Task: estimate the HSE06 on r²SCAN geometries result for an O atom (bonded to 3 Ga; 3.93 Å from the defect) at interstitial H (charge +1; as a hydroxyl; nearest metals Ga at 2.3 Å, Ga at 2.5 Å, In at 3.2 Å, Ga at 3.4 Å and In at 3.5 Å) in amorphous InGaZnO4 generated with a cooling rate of 270 K/ps (remark: such values missed their lab check; a learned potential made the glass; includes a lasting rearrangement of the glass).
Answer: ¹⁷O quadrupolar coupling constant C_Q 6.54 MHz